Computed values

At the DFT-HSE06 level, (Sr, Hf)-codoped w-AlN with Sr on 4.17% and Hf on 4.17% of cation sites (cell and ions relaxed to zero stress, single Al$_{44}$Sr$_2$Hf$_2$N$_{48}$ SQS cell) shows a κ$_⊥$ (static, perpendicular to c, fixed strain) of 8.32 and a static dielectric constant along c at fixed strain of 10.83.
According to DFT-PBEsol, In-substituted wurtzite AlN (16.7% cation-site substitution) (cell and ions relaxed to zero stress, single Al$_{40}$In$_8$N$_{48}$ SQS cell) has a κ$_⊥$ (static, perpendicular to c, fixed strain) of 8.95 and a static dielectric constant along c at fixed strain of 10.43.
According to DFT-r2SCAN, wurtzite Al$_{0.67}$Sc$_{0.33}$N with 2.08% Si on the cation sublattice and 2.08% C on the anion sublattice (cell and ions relaxed to zero stress, single Al$_{31}$Sc$_{16}$SiCN$_{47}$ SQS cell) has a κ$_⊥$ (static, perpendicular to c, fixed strain) of 9.57 and a static dielectric constant along c at fixed strain of 13.36.
According to DFT-PBEsol, (Ca, Sn)-codoped w-GaN with Ca on 8.33% and Sn on 8.33% of cation sites (cell and ions relaxed to zero stress, single Ga$_{40}$Ca$_4$Sn$_4$N$_{48}$ SQS cell) (remark: not checked against measurements) has a κ$_⊥$ (static, perpendicular to c, fixed strain) of 11.00 and a static dielectric constant along c at fixed strain of 12.65.